Computed values

crystal & symmetry & functional & result \\
\hline
orthorhombic Si2Se & Cmcm & r²SCAN+D4 & interlayer sliding barrier 4.36 meV Å⁻² \\
monoclinic NbTe5 & P2_1/m & r²SCAN+D4 & interlayer sliding barrier 3.93 meV Å⁻²; interlayer sliding barrier (at the harder gap if there are two) 3.93 meV Å⁻² \\